* Sr2AlMoO6 (I4/mmm): r2SCAN+U shear modulus 96.0 GPa, Young's modulus 245 GPa, Poisson ratio 0.28, density 5.62 g/cm³, hydrostatic bulk modulus 184 GPa, universal anisotropy index 0.09
* intermetallic VW₄Mo₂ (#2): r²SCAN quadrupole coupling size (Mo) 0.533 MHz, highest NQR line (Mo) 0.155 MHz